Relaxed structures from a DFT study of Ni on W's site at the ⟨100⟩ edge dislocation in W (Im-3m)

They can include metastable forms and reference structures, such as a clean host or a free molecule. Learned potentials proposed many of the starting structures, and made any amorphous part.

The defect in the dipole's cell (NiW587), relaxed in PBEsol with the first 380 atoms held:
588
Lattice="33.445 0 0 0.0809 31.2054 2.2307 0 0 8.9226" pbc="T T T"
W 2.45 0.112 2.232
W 15.821 0.064 2.232
W 5.795 0.27 2.232
W 12.425 0.322 2.232
W 9.115 0.389 2.233
W 24.232 1.835 2.231
W 20.968 1.888 2.232
W 27.504 1.912 2.231
W 30.802 2.045 2.232
W 17.658 2.068 2.232
W 0.664 2.185 2.232
W 3.999 2.333 2.232
W 14.274 2.309 2.232
W 7.396 2.539 2.232
W 10.779 2.627 2.232
W 22.636 4.068 2.231
W 25.859 4.076 2.231
W 19.402 4.161 2.232
W 29.096 4.163 2.231
W 16.137 4.323 2.232
W 32.348 4.284 2.231
W 2.171 4.414 2.232
W 12.809 4.541 2.233
W 5.481 4.56 2.232
W 8.957 4.834 2.232
W 21.084 6.326 2.231
W 24.266 6.288 2.231
W 27.449 6.329 2.231
W 17.896 6.437 2.232
W 30.641 6.422 2.231
W 0.392 6.541 2.232
W 14.69 6.59 2.232
W 3.595 6.667 2.232
W 11.393 6.681 2.233
W 6.807 6.814 2.232
W 22.718 8.534 2.231
W 25.854 8.534 2.232
W 19.59 8.608 2.232
W 28.993 8.598 2.231
W 16.487 8.743 2.232
W 32.126 8.707 2.232
W 1.792 8.837 2.232
W 13.454 8.913 2.232
W 4.85 8.987 2.232
W 7.802 9.185 2.233
W 10.563 9.183 2.232
W 21.205 10.814 2.231
W 24.3 10.77 2.231
W 27.401 10.803 2.231
W 18.135 10.932 2.232
W 30.495 10.9 2.231
W 0.12 11.032 2.232
W 15.109 11.109 2.232
W 3.159 11.185 2.232
W 12.132 11.34 2.232
W 6.156 11.366 2.233
W 9.147 11.52 2.232
W 31.969 13.237 2.232
W 16.683 13.304 2.232
W 1.557 13.392 2.232
W 13.679 13.516 2.232
W 4.576 13.559 2.232
W 7.603 13.698 2.233
W 10.657 13.694 2.232
W 33.437 15.603 2.232
W 3.022 15.76 2.233
W 6.063 15.893 2.233
W 9.124 15.944 2.233
W 12.184 15.875 2.233
W 1.46 17.969 2.232
W 4.512 18.101 2.233
W 13.72 18.072 2.232
W 7.584 18.179 2.233
W 10.661 18.172 2.233
W 2.935 20.306 2.233
W 6.028 20.403 2.233
W 9.13 20.437 2.233
W 12.224 20.392 2.233
W 4.436 22.608 2.233
W 7.576 22.673 2.232
W 10.712 22.672 2.233
W 2.789 24.784 2.233
W 5.981 24.877 2.233
W 9.164 24.918 2.233
W 12.345 24.88 2.233
W 1.082 26.922 2.233
W 4.334 27.044 2.233
W 14.027 27.045 2.232
W 7.571 27.131 2.233
W 10.794 27.138 2.233
W 32.765 29.021 2.232
W 15.771 29.138 2.232
W 2.628 29.161 2.232
W 5.926 29.295 2.233
W 12.462 29.318 2.232
W 9.198 29.371 2.233
W 17.608 31.142 2.232
W 30.98 31.095 2.232
W 0.782 0.036 4.463
W 4.119 0.189 4.463
W 14.101 0.205 4.463
W 7.46 0.346 4.463
W 10.766 0.388 4.463
W 22.601 1.844 4.462
W 25.863 1.861 4.462
W 19.317 1.969 4.462
W 29.15 1.976 4.462
W 32.454 2.115 4.462
W 15.971 2.182 4.463
W 2.324 2.257 4.463
W 5.684 2.424 4.463
W 12.457 2.529 4.462
W 9.075 2.605 4.463
W 21.022 4.102 4.462
W 24.245 4.059 4.462
W 27.475 4.113 4.462
W 17.77 4.238 4.462
W 30.719 4.221 4.462
W 0.532 4.348 4.462
W 14.488 4.428 4.463
W 3.808 4.481 4.462
W 7.179 4.674 4.463
W 10.594 4.912 4.462
W 22.674 6.297 4.462
W 25.855 6.3 4.462
W 19.489 6.374 4.462
W 29.042 6.37 4.462
W 16.29 6.512 4.463
W 32.237 6.48 4.462
W 1.988 6.603 4.462
W 5.187 6.731 4.463
W 13.061 6.655 4.463
W 8.479 6.904 4.462
W 24.284 8.525 4.462
W 21.151 8.563 4.462
W 27.423 8.559 4.462
W 30.56 8.65 4.462
W 18.032 8.67 4.462
W 0.24 8.77 4.463
W 14.951 8.826 4.463
W 3.329 8.908 4.463
W 11.968 9.009 4.462
W 6.335 9.067 4.464
W 9.197 9.36 4.463
W 22.75 10.782 4.462
W 25.85 10.777 4.462
W 28.95 10.845 4.462
W 19.666 10.865 4.462
W 16.614 11.014 4.463
W 32.033 10.962 4.462
W 1.644 11.107 4.463
W 13.614 11.212 4.463
W 4.661 11.273 4.463
W 7.637 11.475 4.463
W 10.658 11.481 4.463
W 0.043 13.313 4.463
W 15.179 13.408 4.463
W 3.068 13.475 4.463
W 6.085 13.639 4.463
W 12.176 13.619 4.463
W 9.13 13.722 4.463
W 1.507 15.683 4.463
W 4.54 15.831 4.463
W 13.7 15.797 4.463
W 7.59 15.933 4.464
W 10.656 15.926 4.463
W 2.984 18.04 4.463
W 12.194 18.133 4.463
W 6.046 18.15 4.464
W 9.123 18.187 4.464
W 4.48 20.361 4.463
W 7.579 20.429 4.463
W 10.68 20.424 4.464
W 2.869 22.557 4.463
W 6.007 22.647 4.463
W 12.279 22.643 4.463
W 9.146 22.681 4.463
W 4.387 24.836 4.464
W 7.574 24.906 4.463
W 10.756 24.91 4.463
W 2.711 26.986 4.463
W 5.955 27.093 4.463
W 9.185 27.148 4.463
W 12.408 27.104 4.463
W 0.975 29.091 4.463
W 4.28 29.231 4.463
W 14.113 29.237 4.463
W 7.566 29.345 4.463
W 10.829 29.363 4.463
W 32.647 31.17 4.463
W 2.45 0.112 6.693
W 15.821 0.064 6.694
W 5.795 0.27 6.694
W 12.425 0.322 6.694
W 9.115 0.389 6.694
W 24.232 1.835 6.693
W 20.968 1.888 6.693
W 27.504 1.912 6.693
W 30.802 2.045 6.693
W 17.658 2.068 6.693
W 0.664 2.185 6.693
W 3.999 2.333 6.693
W 14.274 2.309 6.694
W 7.396 2.539 6.694
W 10.779 2.627 6.694
W 22.636 4.068 6.693
W 25.859 4.076 6.693
W 19.402 4.161 6.693
W 29.096 4.163 6.693
W 16.137 4.323 6.693
W 32.348 4.284 6.693
W 2.171 4.414 6.693
W 12.809 4.541 6.694
W 5.481 4.56 6.694
W 8.957 4.834 6.694
W 21.084 6.326 6.693
W 24.266 6.288 6.693
W 27.449 6.329 6.693
W 17.896 6.437 6.693
W 30.641 6.422 6.693
W 0.392 6.541 6.693
W 14.69 6.59 6.693
W 3.595 6.667 6.693
W 11.393 6.681 6.694
W 6.807 6.814 6.693
W 22.718 8.534 6.693
W 25.854 8.534 6.693
W 19.59 8.608 6.693
W 28.993 8.598 6.693
W 16.487 8.743 6.693
W 32.126 8.707 6.693
W 1.792 8.837 6.693
W 13.454 8.913 6.693
W 4.85 8.987 6.694
W 7.802 9.185 6.694
W 10.563 9.183 6.694
W 21.205 10.814 6.693
W 24.3 10.77 6.692
W 27.401 10.803 6.693
W 18.135 10.932 6.693
W 30.495 10.9 6.693
W 0.12 11.032 6.693
W 15.109 11.109 6.693
W 3.159 11.185 6.693
W 12.132 11.34 6.693
W 6.156 11.366 6.694
W 9.147 11.52 6.694
W 31.969 13.237 6.693
W 16.683 13.304 6.693
W 1.557 13.392 6.693
W 13.679 13.516 6.694
W 4.576 13.559 6.694
W 7.603 13.698 6.694
W 10.657 13.694 6.694
W 33.437 15.603 6.694
W 3.022 15.76 6.694
W 6.063 15.893 6.694
W 9.124 15.944 6.694
W 12.184 15.875 6.694
W 1.46 17.969 6.694
W 4.512 18.101 6.694
W 13.72 18.072 6.694
W 7.584 18.179 6.694
W 10.661 18.172 6.694
W 2.935 20.306 6.694
W 6.028 20.403 6.694
W 9.13 20.437 6.694
W 12.224 20.392 6.694
W 4.436 22.608 6.694
W 7.576 22.673 6.694
W 10.712 22.672 6.694
W 2.789 24.784 6.694
W 5.981 24.877 6.694
W 9.164 24.918 6.694
W 12.345 24.88 6.694
W 1.082 26.922 6.694
W 4.334 27.044 6.694
W 14.027 27.045 6.694
W 7.571 27.131 6.694
W 10.794 27.138 6.694
W 32.765 29.021 6.693
W 15.771 29.138 6.694
W 2.628 29.161 6.694
W 5.926 29.295 6.694
W 12.462 29.318 6.694
W 9.198 29.371 6.694
W 17.608 31.142 6.693
W 30.98 31.095 6.693
W 0.782 0.036 8.924
W 4.119 0.189 8.924
W 14.101 0.205 8.925
W 7.46 0.346 8.925
W 10.766 0.388 8.925
W 22.601 1.844 8.924
W 25.863 1.861 8.924
W 19.317 1.969 8.924
W 29.15 1.976 8.924
W 32.454 2.115 8.924
W 15.971 2.182 8.924
W 2.324 2.257 8.924
W 5.684 2.424 8.925
W 12.457 2.529 8.924
W 9.075 2.605 8.925
W 21.022 4.102 8.924
W 24.245 4.059 8.924
W 27.475 4.113 8.924
W 17.77 4.238 8.924
W 30.719 4.221 8.924
W 0.532 4.348 8.924
W 14.488 4.428 8.925
W 3.808 4.481 8.924
W 7.179 4.674 8.924
W 10.594 4.912 8.924
W 22.674 6.297 8.924
W 25.855 6.3 8.924
W 19.489 6.374 8.924
W 29.042 6.37 8.923
W 16.29 6.512 8.924
W 32.237 6.48 8.924
W 1.988 6.603 8.924
W 5.187 6.731 8.925
W 13.061 6.655 8.925
W 8.479 6.904 8.924
W 24.284 8.525 8.924
W 21.151 8.563 8.924
W 27.423 8.559 8.924
W 30.56 8.65 8.924
W 18.032 8.67 8.924
W 0.24 8.77 8.924
W 14.951 8.826 8.924
W 3.329 8.908 8.924
W 11.968 9.009 8.924
W 6.335 9.067 8.925
W 9.196 9.36 8.925
W 22.75 10.782 8.924
W 25.85 10.777 8.924
W 28.95 10.845 8.924
W 19.666 10.865 8.924
W 16.614 11.014 8.925
W 32.033 10.962 8.924
W 1.644 11.107 8.925
W 13.614 11.212 8.924
W 4.661 11.273 8.925
W 7.637 11.475 8.925
W 10.658 11.481 8.925
W 0.043 13.313 8.925
W 15.179 13.408 8.924
W 3.068 13.475 8.924
W 6.085 13.639 8.925
W 12.176 13.619 8.925
W 9.13 13.722 8.925
W 1.507 15.683 8.924
W 4.54 15.831 8.924
W 13.7 15.797 8.924
W 7.59 15.933 8.924
W 10.656 15.926 8.924
W 2.984 18.04 8.924
W 12.194 18.133 8.924
W 6.046 18.15 8.924
W 9.123 18.187 8.924
W 4.48 20.361 8.924
W 7.579 20.429 8.924
W 10.68 20.424 8.924
W 2.869 22.557 8.924
W 6.007 22.647 8.924
W 12.279 22.643 8.924
W 9.146 22.681 8.924
W 4.387 24.836 8.924
W 7.574 24.906 8.924
W 10.756 24.91 8.924
W 2.711 26.986 8.924
W 5.955 27.093 8.924
W 9.185 27.148 8.924
W 12.408 27.104 8.924
W 0.975 29.091 8.924
W 4.28 29.231 8.924
W 14.113 29.237 8.924
W 7.566 29.345 8.924
W 10.829 29.363 8.924
W 32.647 31.17 8.924
W 22.768 13.037 2.231
W 25.845 13.028 2.231
W 19.711 13.14 2.232
W 28.917 13.106 2.231
W 21.247 15.339 2.231
W 24.305 15.263 2.232
W 27.368 15.31 2.231
W 30.409 15.447 2.232
W 18.223 15.513 2.232
W 15.212 15.706 2.232
W 22.776 17.524 2.229
W 25.825 17.507 2.232
W 28.85 17.65 2.231
W 19.763 17.711 2.231
W 31.869 17.817 2.232
W 16.756 17.912 2.231
W 24.291 19.697 2.205
W 27.267 19.836 2.226
W 21.328 19.897 2.224
W 30.262 20.025 2.23
W 18.344 20.111 2.23
W 33.305 20.177 2.232
W 15.305 20.278 2.232
W 25.6 22.012 2.227
W 22.95 22.073 2.197
W 28.545 22.22 2.229
W 20.037 22.305 2.23
W 31.621 22.372 2.232
W 1.297 22.5 2.231
W 16.967 22.466 2.232
W 13.848 22.598 2.231
W 26.569 24.377 2.221
W 22.045 24.526 2.23
W 29.81 24.536 2.231
W 18.755 24.616 2.232
W 33.028 24.666 2.232
W 15.54 24.767 2.232
W 24.469 26.366 2.232
W 27.921 26.631 2.227
W 20.618 26.674 2.23
W 31.247 26.788 2.231
W 17.295 26.881 2.231
W 22.65 28.576 2.23
W 26.027 28.66 2.228
W 19.154 28.899 2.229
W 29.419 28.866 2.23
W 24.314 30.816 2.231
W 21.004 30.886 2.231
W 27.631 30.931 2.229
W 24.306 13.019 4.462
W 21.235 13.076 4.462
W 27.383 13.056 4.462
W 18.193 13.216 4.462
W 30.446 13.166 4.462
W 22.773 15.284 4.462
W 25.838 15.272 4.462
W 19.732 15.42 4.462
W 28.89 15.375 4.462
W 31.923 15.525 4.463
W 16.718 15.609 4.462
W 24.301 17.492 4.462
W 21.259 17.598 4.462
W 27.344 17.563 4.462
W 30.36 17.734 4.462
W 18.261 17.812 4.462
W 33.385 17.896 4.462
W 15.243 18 4.463
W 22.782 19.729 4.462
W 25.792 19.724 4.462
W 28.76 19.937 4.462
W 19.844 20.017 4.463
W 31.778 20.103 4.462
W 1.393 20.246 4.463
W 16.832 20.198 4.462
W 13.77 20.343 4.463
W 24.241 21.818 4.462
W 27.089 22.136 4.461
W 21.502 22.229 4.463
W 30.091 22.298 4.463
W 18.5 22.386 4.463
W 33.182 22.439 4.463
W 15.409 22.537 4.463
W 24.926 24.296 4.463
W 28.217 24.472 4.462
W 20.374 24.561 4.462
W 31.424 24.604 4.463
W 1.187 24.727 4.463
W 17.148 24.694 4.462
W 13.944 24.831 4.463
W 22.838 26.287 4.463
W 26.23 26.526 4.462
W 29.605 26.722 4.462
W 18.941 26.783 4.462
W 32.891 26.857 4.463
W 15.661 26.967 4.463
W 24.352 28.602 4.462
W 20.97 28.68 4.463
W 27.738 28.777 4.462
W 31.098 28.946 4.462
W 17.457 29.025 4.462
W 22.662 30.817 4.462
W 25.969 30.859 4.462
W 19.328 31.001 4.462
W 29.308 31.014 4.462
W 22.768 13.037 6.693
W 25.845 13.028 6.694
W 19.711 13.14 6.693
W 28.917 13.106 6.693
W 21.247 15.339 6.693
W 24.305 15.263 6.692
W 27.368 15.31 6.693
W 30.408 15.447 6.692
W 18.223 15.513 6.693
W 15.212 15.706 6.693
W 22.776 17.524 6.695
W 25.825 17.506 6.692
W 28.85 17.65 6.694
W 19.763 17.711 6.693
W 31.869 17.817 6.693
W 16.756 17.912 6.694
W 24.291 19.697 6.719
W 27.266 19.836 6.697
W 21.328 19.897 6.701
W 30.262 20.025 6.695
W 18.344 20.111 6.695
W 33.305 20.177 6.693
W 15.305 20.278 6.693
W 25.599 22.013 6.696
W 22.949 22.074 6.728
W 28.544 22.22 6.695
W 20.037 22.305 6.696
W 31.621 22.372 6.693
W 1.297 22.5 6.695
W 16.967 22.466 6.693
W 13.847 22.598 6.694
W 26.569 24.377 6.703
W 22.045 24.526 6.694
W 29.81 24.536 6.694
W 18.755 24.616 6.693
W 33.028 24.666 6.693
W 15.54 24.767 6.693
W 24.469 26.367 6.692
W 27.921 26.631 6.697
W 20.618 26.674 6.694
W 31.247 26.788 6.695
W 17.295 26.881 6.694
W 22.65 28.576 6.694
W 26.027 28.66 6.696
W 19.154 28.899 6.695
W 29.419 28.866 6.695
W 24.314 30.816 6.693
W 21.004 30.886 6.693
W 27.631 30.931 6.695
W 24.306 13.02 8.923
W 21.235 13.077 8.923
W 27.384 13.056 8.923
W 18.193 13.217 8.924
W 30.446 13.167 8.924
W 22.773 15.285 8.923
W 25.839 15.272 8.923
W 19.733 15.421 8.923
W 28.891 15.374 8.923
W 31.923 15.526 8.924
W 16.718 15.611 8.924
W 24.299 17.482 8.923
W 21.262 17.603 8.923
W 27.345 17.557 8.923
W 30.359 17.734 8.924
W 18.262 17.813 8.924
W 33.384 17.897 8.924
W 15.244 18 8.924
W 25.789 19.721 8.923
W 22.787 19.769 8.924
W 28.758 19.94 8.923
W 19.846 20.023 8.924
W 31.778 20.106 8.924
W 1.393 20.246 8.924
W 16.833 20.203 8.924
W 13.77 20.343 8.924
Ni 24.322 21.729 8.922
W 26.993 22.132 8.923
W 21.607 22.241 8.924
W 30.061 22.3 8.924
W 18.533 22.389 8.924
W 33.177 22.438 8.924
W 15.416 22.536 8.924
W 24.753 24.186 8.924
W 20.379 24.55 8.923
W 28.206 24.46 8.923
W 31.424 24.6 8.924
W 1.187 24.727 8.924
W 17.147 24.691 8.924
W 13.943 24.831 8.924
W 22.844 26.261 8.925
W 26.178 26.47 8.923
W 29.597 26.714 8.924
W 18.944 26.775 8.923
W 32.889 26.856 8.924
W 15.662 26.966 8.924
W 24.35 28.596 8.923
W 20.974 28.68 8.924
W 27.717 28.757 8.923
W 31.096 28.945 8.924
W 17.458 29.024 8.924
W 22.664 30.817 8.923
W 25.968 30.857 8.924
W 19.329 31.002 8.924
W 29.304 31.01 8.924
